DFT results

Calculations on interstitial oxygen near the interface of an Al<sub>2</sub>O<sub>3</sub> layer on Ga-terminated GaAs(001) (1.0 Å into the amorphous Al2O3 from interface 2, the lower cation-terminated (001) face of GaAs against Al2O3, bonded to 1 Al + 2 Ga at charge +2, bonded to 1 Al + 2 Ga at charge -2) with HSE (remark: one site in one model; includes a wider rearrangement of the stack; the defect moves or rebonds away from this site; not converged with the cell's size; this method missed its lab check) yield a thermodynamic charge transition level ε(0/-2) referenced to the GaAs valence band maximum of 0.97 eV, a conduction band minimum of GaAs minus the (0/-2) charge transition level of 0.28 eV, a (0/-2) charge transition level above the a-Al<sub>2</sub>O<sub>3</sub> VBM of 3.73 eV and a thermodynamic transition level (0/-2), energy below the conduction band minimum of amorphous Al<sub>2</sub>O<sub>3</sub> of 1.71 eV.